Computed values

* cation-anion co-doped HfO<sub>2</sub> (La on 3.12% of metal sites, F on 1.56% of anion sites) in the antipolar orthorhombic Pbca phase, cell and ions relaxed to zero stress, single Hf<sub>31</sub>LaO<sub>63</sub>F SQS cell: r2SCAN+rVV10 (remark: not checked against measurements) shortest pseudocubic lattice parameter 5.017 Å, intermediate edge length of the pseudocubic cell 5.071 Å, longest pseudocubic lattice constant 5.234 Å
* gaseous Zr(OtBu)3⁻, anion of: tris(tert-butoxo)zirconium: ωB97M-V//ωB97X-D3(BJ) multiplicity of the most stable spin state 1
* low-density amorphous InGaZnO<sub>4</sub> (5.24 g/cm³), O atom (bonded to 2 In and 1 Zn; 2.90 Å from the defect) at an O vacancy holding one H (charge +1; as H on metal; the missing O was bonded to 1 In, 2 Ga and 1 Zn; nearest metals Ga at 2.0 Å, Ga at 2.0 Å, Zn at 2.1 Å, In at 2.4 Å and Zn at 3.7 Å): r²SCAN (remark: such values missed their lab check; a learned potential made the glass; the structure isn't a minimum in HSE06) nuclear quadrupole coupling constant C_Q of ¹⁷O 3.94 MHz, η<sub>Q</sub> 0.56
* CH<sub>3</sub>CH<sub>2</sub>CH<sub>3</sub>* on Mo(321): optB88-vdW//rev-vdW-DF2 (remark: the same calculation in rev-vdW-DF2 missed its lab check on binding energies) adsorption free energy in the harmonic approximation at 200 °C and 10 Pa 0.64 eV, adsorption free energy in the harmonic approximation at 300 °C and 10 Pa 0.88 eV, adsorption free energy in the harmonic approximation at 400 °C and 10 Pa 1.12 eV
* amorphous InGaZnO_x (In/Ga/Zn molar ratio 2/1/1), O atom (neighbours Ga at 1.82 Å (which has 4 O), Ga at 1.87 Å (6 O), In at 2.20 Å (6 O)), melt-quench model no. 4, without defects, 1 eV smearing, energy calibration from the experimental ZnO peak position: LAK with a full core hole on r2SCAN geometries (remark: not checked against measurements; a learned potential made the glass) O K-edge XANES peak height (absolute cross section, peak 1 of 3) 1.03 Mb, absolute height of the 2nd of 3 peaks in the oxygen K-edge absorption spectrum 0.75 Mb, maximum cross-section of the 3rd of 3 peaks in the O K-edge absorption spectrum 0.77 Mb
* gaseous SnCl4(thf), name: tetrachloro(tetrahydrofuran)tin: binary-encounter-Bethe (BEB) theory on Hartree-Fock orbitals with an ωB97M-V threshold (remark: not checked against measurements) electron-impact total ionization cross section (TICS) at 100 eV 25.1 Å², electron-impact total ionization cross section (TICS) at 200 eV 19.8 Å², electron-impact total ionization cross section (TICS) at 500 eV 11.5 Å², electron-impact total ionization cross section (TICS) at 1000 eV 6.97 Å²
* Al-N cleavage by HF(aq) in a model of AlN in alkali (cluster: [Al(OH)<sub>3</sub>-NH<sub>2</sub>]⁻), 1 M etchant, 3 more waters treated explicitly, bond from the metal to the incoming group forms first: DLPNO-CCSD(T)/CBS//B3LYP-D4 plus ωB97M-V/SMD solvation (remark: this method missed its lab check; the metal has fewer neighbors than in many solids, so may react far more easily than its film; the metal may hold too few waters; ωB97M-V's barriers on metals are below measured ones) effective activation Gibbs energy at 25 °C (maximum rise above the lowest preceding minimum, reactants included) 8.4 kJ/mol, decadic logarithm of the Eyring–Polanyi rate per bond in s⁻¹ at 25 °C with etchant at 1 mol dm⁻³ 11.3
* a-HfO<sub>2</sub> (6.7 OH/nm²), reaction O-H* + Hf(NMe2)4 → O-Hf(NMe2)3* + HNMe2 (Hf(NMe2)4 = tetrakis(dimethylamido)hafnium) at a full inhibitor layer of trimethoxy(propyl)silane (bound by Si(nPr)(OMe)3 + H* → SiC5H13O2* + CH4O; 2.5 per nm²), less one molecule per cell,, supercell area of 1.19 nm²: rev-vdW-DF2//r2SCAN+rVV10 (remark: not checked against measurements; one patch of a glass that a learned potential made; the top may be a constrained point on the way into the layer) transition-state energy referenced to the reactants at infinite separation -0.04 eV, change in transition-state energy on inhibition, inhibited minus uninhibited, most favourable site on each surface 1.63 eV
* N/Ti-terminated TiN(100) with adsorbed TiHF: optB88-vdW//rev-vdW-DF2 (remark: the same calculation in rev-vdW-DF2 missed its lab check) formation energy using bulk titanium and the gas-phase HF molecule as references -1.82 eV
* the gas-phase dissociative ionization e⁻ + AsF2Cl → AsF2⁺ + Cl + 2 e⁻: B2GP-PLYP-D3(BJ)//ωB97X-D3(BJ) (remark: not checked against measurements) 0 K thermochemical limit for the reaction 12.46 eV
* Al + Se system (two neutral atoms in free space), lowest-energy state found, with respect to the isolated atoms: scalar-relativistic ωB97M-V (remark: not checked against measurements) interaction energy ΔE<sub>int</sub> at 0.2 Å 8427.9 eV, interaction energy ΔE<sub>int</sub> at 0.25 Å 5280.2 eV, interaction energy ΔE<sub>int</sub> at 0.3 Å 3447.8 eV, interaction energy ΔE<sub>int</sub> at 0.35 Å 2333.9 eV, interaction energy ΔE<sub>int</sub> at 0.4 Å 1642.4 eV, interaction energy ΔE<sub>int</sub> at 0.45 Å 1198.8 eV
* α-Al<sub>2</sub>O<sub>3</sub> in R-3c, Al-site C (C<sub>Al</sub>), charge 0, spin 1/2, about C3 symmetry, nucleus: C with 3 O at 1.40 Å, part of the defect and with the most spin: r2SCAN on HSE06 geometries (remark: in a test radical the isotropic part was over 25% off the all-electron value) A<sub>iso</sub>(¹³C) 604 MHz, dipolar ¹³C hyperfine coupling constant T (A∥ = a<sub>iso</sub> + 2T) 85.0 MHz
* gas-phase dissociative electron attachment e⁻ + GeH3(OMe) → GeH2(OMe)⁻ + H: r2SCAN-D4//ωB97X-D3(BJ) (remark: not checked against measurements) 0 K thermochemical limit for the reaction 1.61 eV
* gaseous BClBr2⁻, doublet, anion of: dibromochloroborane: ωB97X-D3(BJ) zero-point energy 0.145 eV
* amorphous Si2N2O, reaction Si-N + HBr → Si-Br + H-N of one molecule with one Si-N bond, lowest found in a search over such bonds: PBE0-D3(BJ) on r2SCAN+rVV10 geometries (remark: the same calculation in r2SCAN+rVV10 missed its lab check on reaction energies; a learned potential made the glass) E(product) − E(empty glass) − E(free molecule) -1.22 eV
* imidazole adsorbed on Si(100)-(2×1), with one OH and one H on each dimer, and every OH on the same side of the row, molecular adsorption, coverage 0.85 nm⁻²: RPBE-D3//r2SCAN+rVV10 (remark: not checked against measurements) adsorption energy, negative when adsorption is favourable -0.73 eV
* one Rh atom on a substrate-free GaSe single layer with an isolated Se vacancy in the uppermost Se plane: HSE06+rVV10 on r2SCAN+rVV10 geometries (remark: not checked against measurements; leaving the opening costs more) penetration barrier through the sheet from the most stable site 3.88 eV
* SiO2 on Si0.75Ge0.25(001) strained to Si, Si dangling bond (backed by two Si and one Ge, a centre of the Pb family) near the interface, 0.9 Å into the Si0.75Ge0.25 from interface 1, total charge 0, reaction: Si• + H2 → Si-H + H: r2SCAN+rVV10 (remark: one path at one site in one model; the released atom ends up bonded, not free; the same calculation in HSE06 missed its lab check) initial-state energy on the reaction path, measured from the bare neutral dangling bond and isolated H<sub>2</sub> -0.03 eV, E<sub>TS</sub> relative to neutral DB + H<sub>2</sub>(g) 1.10 eV, reaction energy ΔE<sub>r</sub> with non-interacting reactants and non-interacting products 1.20 eV
* Ru(PF<sub>2</sub>)(PF<sub>3</sub>)<sub>2</sub>* fragmentation step giving Ru(PF<sub>3</sub>)<sub>2</sub>* + PF<sub>2</sub>* on an Ru(0001) slab: harmonic transition-state theory on rev-vdW-DF2 (remark: this method missed its lab check on barriers) log₁₀ of the forward rate constant k<sub>f</sub> (s⁻¹) at 200 °C 5.0, log₁₀ of the forward rate constant k<sub>f</sub> (s⁻¹) at 300 °C 6.3, log₁₀ of the forward rate constant k<sub>f</sub> (s⁻¹) at 400 °C 7.2, common logarithm of the rate constant of the back reaction in s⁻¹ per site, at 300 °C and unit coverages 8.2
* h-BN, B-site Zr (Zr<sub>B</sub>): DD-RSH-CAM nearest-neighbour Zr–N distance, charge state +1 1.93 Å, Δr(Zr) from the lattice site, q = +1 1.04 Å, nearest-neighbour Zr–N distance, charge state 0 1.98 Å, Δr(Zr) from the lattice site, q = 0 1.13 Å, nearest-neighbour Zr–N distance, charge state -1 2.04 Å, Δr(Zr) from the lattice site, q = -1 1.21 Å
* zinc-blende GaAs, H interstitial (H<sub>i</sub>), charge 0, spin 1/2, about C3v symmetry, nucleus: As with 4 Ga at 2.43 to 2.46 Å, 3.63 Å from the atom with the most spin, mean of 3 alike: DD-PBE0 on HSE06 geometries (remark: this charge is never the stable one; the isotropic part lacks core polarization) isotropic part of the ⁷⁵As hyperfine interaction 58.2 MHz, axial component T of the As-75 hyperfine tensor (A∥ = a<sub>iso</sub> + 2T) -0.94 MHz
* α-cristobalite SiO<sub>2</sub>(101) with a single-silanol density of 4.9 nm⁻², band of the antisymmetric Mo-Cl stretch of Cl bonded to Mo (one mode per cell) at the reacting site after the step O-MoCl4* + NH3 → O-MoCl3(NH2)* + HCl (earlier: MoCl5 binds at O-H and loses Cl as HCl), simulation cell of 1.6 nm²: GGA-PBEsol (remark: the product may have lower forms) mean bond length ⟨r⟩ of the stretching bonds 2.265 Å
* SiF<sub>3</sub>-OSiH<sub>3</sub> + OH⁻ + N(CH<sub>3</sub>)<sub>4</sub>⁺ reaction (aqueous, Si-O cleavage, SiO<sub>2</sub> cluster model), extra explicit H2O: 3, etchant: 1 mol/L, preassociated, mechanism: associative: ωB97M-V/SMD//B3LYP-D4 (remark: this method missed its lab check) electronic energy of the fourth saddle point (Si–O dissociation step) relative to the separated-reactant asymptote -104.3 kJ/mol, electronic energy of the product complex relative to the isolated reactants -151.4 kJ/mol
* hexagonal La<sub>2</sub>O<sub>3</sub> in P-3m1, La-site vanadium, lowest-energy configuration for each charge state: HSE (remark: the supercell may bias an open shell's anisotropy; not checked against measurements) formation energy sensitivity to equibiaxial tensile strain in the (001) plane for the defect with charge 0, ∂E<sub>form</sub>/∂ε 159 meV/%, strain derivative of the defect formation energy under uniaxial tension along [100], charge state 0 27 meV/%